Simulation summary

TaNbO5 (Pm), +1% biaxial strain in the (010) plane
functional: GGA-PBE
longest center-to-vertex distance in the Nb coordination polyhedron: 2.323 Å
strain along the (010) plane normal: -0.280 %

Nb2RbO5 (Cmmm), biaxially strained by -2.25% in the (001) plane
functional: r²SCAN
longest center-to-vertex distance in the Nb coordination polyhedron: 2.127 Å
strain along the (001) plane normal: 0.471 %

Nb3TiO8 (Immm)
functional: r²SCAN
longest center-to-vertex distance in the Nb coordination polyhedron: 2.171 Å

ordered NbAs0.5P0.5 (Cm), uniaxial [100] strain of -0.8%
functional: GGA-PBE
longest center-to-vertex distance in the Nb coordination polyhedron: 2.644 Å
mean lateral strain ε_lat: 0.212 %

ordered NbAs0.375P0.625 (Cm), biaxially strained by +1% in the (001) plane
functional: r²SCAN
longest center-to-vertex distance in the Nb coordination polyhedron: 2.641 Å
strain along the (001) plane normal: -0.808 %

AsNbO4 (Pna2_1), uniaxial [001] strain of +1.6%
functional: GGA-PBEsol
longest center-to-vertex distance in the Nb coordination polyhedron: 2.243 Å
mean lateral strain ε_lat: -0.227 %

Ta3Nb3Sn2 (Pmm2), -2% uniaxial strain along [100]
functional: GGA-PBEsol
longest center-to-vertex distance in the Nb coordination polyhedron: 3.266 Å
mean lateral strain ε_lat: 0.565 %

CrNbZrN3 (Imm2), biaxially strained by -0.75% in the (001) plane
functional: GGA-PBEsol
longest center-to-vertex distance in the Nb coordination polyhedron: 2.256 Å
strain along the (001) plane normal: 0.638 %

NbVO4 (Cmmm), biaxially strained by -1% in the (100) plane
functional: GGA-PBE
longest center-to-vertex distance in the Nb coordination polyhedron: 2.008 Å
strain along the (100) plane normal: 0.344 %

Nb2VTaO10 (P1)
functional: GGA-PBE
longest center-to-vertex distance in the Nb coordination polyhedron: 2.241 Å

T1-phase NbNaO3
functional: GGA-PBEsol
longest center-to-vertex distance in the Nb coordination polyhedron: 1.979 Å

ordered Zr0.5Ti0.5Nb2N3 (C2), biaxially strained by +0.8% in the (001) plane
functional: r²SCAN
longest center-to-vertex distance in the Nb coordination polyhedron: 2.312 Å
strain along the (001) plane normal: -0.793 %